Simulation summary

Task: estimate the r²SCAN result for a Si vacancy near the interface of SiO2 on 4H-SiC(11-20) (2.2 Å past interface 2 into 4H-SiC, position bonded to 4 carbon atoms) (remark: one site in one model; the defect moves or rebonds away from this site; includes a wider rearrangement of the stack; the same calculation in HSE06 missed its lab check).
Answer: U_eff (q = +1) 1.23 eV, U_eff (q = 0) -0.40 eV and U_eff (q = -1) 1.18 eV

Task: estimate the HISS result for N on O's site in amorphous In-Ga-Zn oxide (In:Ga:Zn = 2:3:1) (at an O site originally bonded to Ga at 1.85 Å, Ga at 2.02 Å, In at 2.09 Å) (remark: a learned potential made the glass; not checked against measurements, and a related check on crystals missed; a single hole may be bound too weakly; one site in one model; includes a lasting rearrangement of the glass).
Answer: effective U parameter (correlation energy) -0.24 eV

Q: What does TASK give for an O vacancy near the interface of amorphous SiO2 on amorphous InGaZnO4 (model 2) (5.5 Å into the amorphous InGaZnO4 from interface 2, at a site bonded to 3 Ga + 1 In) (remark: one site in one model; not converged with the cell's size; a lower structure may be missing; the same calculation in HSE06 missed its lab check)?
A: The U_eff (q = +1) is -0.90 eV.

Task: estimate the HSE result for interstitial O near the a-HfO₂/a-In₃GaZn₂O₈ interface (1.0 Å into the amorphous HfO2 from interface 1, bonded to 1 In + 2 O at charge +2, bonded to 1 Hf + 1 In + 1 Zn at charge -2) (remark: one site in one model; this method missed its lab check).
Answer: U_eff (q = +1) 1.58 eV, U_eff (q = 0) 0.88 eV and U_eff (q = -1) -0.77 eV

Task: estimate the r²SCAN result for the N_O defect in amorphous In₂O₃ (3-fold O site, pre-defect bonds to In of 2.09/2.10/2.17 Å) (remark: a learned potential made the glass; not checked against measurements, and a related check on crystals missed; a single hole may be bound too weakly; one site in one model; in a larger cell the conduction band may take its electrons).
Answer: effective U parameter (correlation energy) 1.36 eV

Task: estimate the r²SCAN result for an interstitial O2 molecule in amorphous In-Ga-Zn oxide (In:Ga:Zn = 10:1:1) (at a site beside a void where it rests at charge 0 as a triplet O2 molecule, with O bonded to no metal, and O bonded to no metal) (remark: a learned potential made the glass; not checked against measurements, and a related check on crystals missed; one site in one model; includes a lasting rearrangement of the glass).
Answer: effective U parameter (correlation energy) 0.42 eV

Task: estimate the HISS result for O vacancy in the vicinity of the a-SiO₂/a-Al₂O₃ interface (2.1 Å deep in the a-Al₂O₃ layer measured from interface 2, bonded to 3 Al) (remark: one site in one model; the same calculation in HSE06 missed its lab check).
Answer: U_eff (q = -1) 0.03 eV

Task: estimate the HSE06 (relaxed in HSE06) result for self-trapped holes (peroxide, charge state +2) in amorphous In-Ga-O (In:Ga = 3:1) (localized within a few Å of an O site at the valence band maximum, originally coordinated by one Ga (1.90 Å) and two In (2.13, 2.18 Å)) (remark: a learned potential made the glass; not checked against measurements, and a related check on crystals missed; one site in one model; includes a lasting rearrangement of the glass).
Answer: effective U parameter (correlation energy) -0.65 eV

Q: What does r²SCAN give for interstitial O near the a-HfO₂/a-InGaZn₄O₇ interface (1.2 Å from interface 1 in a-HfO₂, bonded to 2 O for q = +2 and to 2 Hf + 1 Zn for q = -2) (remark: one site in one model; includes a wider rearrangement of the stack; the defect moves or rebonds away from this site; the same calculation in HSE06 missed its lab check)?
A: The U_eff (q = -1) is -0.03 eV.

Q: What does HSE give for nitrogen vacancy (V_N) in the vicinity of the Si₂N₂O/Si(001) interface (0.7 Å deep in the a-Si₂N₂O layer measured from interface 2, bonded to 3 Si) (remark: one site in one model; the defect moves or rebonds away from this site; this method missed its lab check)?
A: The U_eff (q = 0) is -0.31 eV.

Q: What does TASK give for a Ge vacancy near the interface of SiO2 on relaxed Si0.75Ge0.25(001) (depth in Si₀.₇₅Ge₀.₂₅ = 7.9 Å relative to interface 1, first-shell neighbours 1×Ge, 3×Si) (remark: one site in one model; the same calculation in HSE06 missed its lab check)?
A: The U_eff (q = +1) is 0.48 eV and the U_eff (q = 0) is 0.32 eV.

Q: What does HSE06 (relaxed in HSE06) give for a-InGaZnO₄:O_i (at a site where it rests at charge 0 as a peroxide ion, with O bonded to In at 2.24 Å, In at 2.25 Å, In at 2.30 Å, and O bonded to Ga at 2.09 Å, Ga at 2.32 Å) (remark: a learned potential made the glass; not checked against measurements, and a related check on crystals missed; one site in one model)?
A: The effective U parameter (correlation energy) is -0.24 eV.

Q: What does HSE give for near-interface N vacancy in Al₂O₃/Al₀.₂₅Ga₀.₇₅N(0001) (d = 6.1 Å from interface 2 into Al₀.₂₅Ga₀.₇₅N, (000-1) N-face of Al₀.₂₅Ga₀.₇₅N abutting Al₂O₃, NN: 1 Al + 3 Ga) (remark: one site in one model; this method missed its lab check)?
A: The U_eff (q = +2) is -0.06 eV, the U_eff (q = +1) is 2.79 eV and the U_eff (q = 0) is 0.21 eV.

Q: What does HSE06 (relaxed in HSE06) give for oxygen interstitial (O_i) in a-In-Ga-Zn-O with In:Ga:Zn = 2:1:2 (at a site where it rests at charge 0 as a peroxide ion, with O bonded to Ga at 1.88 Å, Zn at 2.01 Å, and O bonded to In at 2.12 Å, Zn at 2.16 Å, In at 2.50 Å) (remark: a learned potential made the glass; not checked against measurements, and a related check on crystals missed; one site in one model)?
A: The effective U parameter (correlation energy) is -0.83 eV.

Task: estimate the HISS result for a single N-for-O substitution in an amorphous oxide with cation composition In:Ga:Zn = 2:1:3 (O site, original bond lengths Ga–O 1.86 Å, Zn–O 1.99 and 2.07 Å, In–O 2.24 Å) (remark: a learned potential made the glass; not checked against measurements, and a related check on crystals missed; a single hole may be bound too weakly; one site in one model).
Answer: effective U parameter (correlation energy) -0.37 eV

Q: What does HISS give for self-trapped holes (peroxide, charge state +2) in amorphous In-Ga-O (In:Ga = 2:1) (localized within a few Å of an O site at the valence band maximum, originally coordinated by one Ga (1.88 Å) and two In (2.09, 2.55 Å)) (remark: a learned potential made the glass; not checked against measurements, and a related check on crystals missed; a single hole may be bound too weakly; one site in one model)?
A: The effective U parameter (correlation energy) is -0.72 eV.

Task: estimate the HSE06 (relaxed in HSE06) result for interstitial O in amorphous In-Ga-Zn oxide (In:Ga:Zn = 1:1:4) (at a site where it rests at charge 0 as a peroxide ion, with O bonded to Zn at 1.94 Å, Zn at 1.94 Å, In at 2.54 Å, and O bonded to In at 2.12 Å, Zn at 2.21 Å) (remark: a learned potential made the glass; not checked against measurements, and a related check on crystals missed; one site in one model; a lower form of another sort isn't counted).
Answer: effective U parameter (correlation energy) -1.04 eV

Task: estimate the HSE result for a Si vacancy near the interface of pseudomorphic Si0.5Ge0.5 on Si(001) (2.0 Å into the Si from interface 1, at a site bonded to 4 Si) (remark: one site in one model; a nearby site is lower; a lower state of another sort isn't counted; this method missed its lab check).
Answer: U_eff (q = +1) 0.12 eV, U_eff (q = 0) 0.52 eV and U_eff (q = -1) -0.03 eV

Task: estimate the DD-PBE0 result for the N_O defect in amorphous Ga₂O₃ (3-fold O site, pre-defect bonds to Ga of 1.86/1.86/1.91 Å) (remark: a learned potential made the glass; not checked against measurements, and a related check on crystals missed; a single hole may be bound too weakly; one site in one model; includes a lasting rearrangement of the glass).
Answer: effective U parameter (correlation energy) -1.19 eV

Task: estimate the HSE result for a Si dangling bond (backed by two Si and one O) near the interface of La-doped HfO2/SiO2 on Si(001) (0.4 Å into the Si from interface 4, the lower (001) face of Si against SiO2) (remark: one site in one model; this method failed its lab check).
Answer: U_eff (q = 0) 0.88 eV

Task: estimate the HSE06 (relaxed in HSE06) result for interstitial molecular O₂ in amorphous In-Ga-Zn-O with In:Ga:Zn of 5:1:6 (at a site beside a void where it rests at charge 0 as a triplet O2 molecule, with O bonded to Zn at 2.41 Å, and O bonded to Zn at 2.44 Å, Zn at 2.47 Å) (remark: a learned potential made the glass; not checked against measurements, and a related check on crystals missed; one site in one model).
Answer: effective U parameter (correlation energy) 0.54 eV

Task: estimate the HISS result for substitutional N on the O site in amorphous Ga-Zn-O (Ga:Zn = 1:5) (at an O position whose bonds measured 1.82 and 1.84 Å to Ga and 1.98 Å to Zn before the defect was introduced) (remark: a learned potential made the glass; not checked against measurements, and a related check on crystals missed; a single hole may be bound too weakly; one site in one model).
Answer: effective U parameter (correlation energy) 1.53 eV

Q: What does HISS give for an O vacancy near the interface of monoclinic HfO₂(001) on amorphous SiO₂ (1.7 Å into monoclinic HfO₂ from interface 2, site bonded to 3 Hf) (remark: one site in one model; not converged with the cell's size; the same calculation in HSE06 missed its lab check)?
A: The U_eff (q = +1) is 0.02 eV.

Q: What does HISS give for an O vacancy near the interface of amorphous HfO₂ on monolayer WSe₂ (4.2 Å deep in the a-HfO₂ layer measured from interface 2, bonded to 3 Hf) (remark: one site in one model; a nearby site is lower; a lower state of another sort isn't counted; not converged with the cell's size; a lower structure may be missing; the same calculation in HSE06 missed its lab check)?
A: The U_eff (q = +1) is -0.78 eV.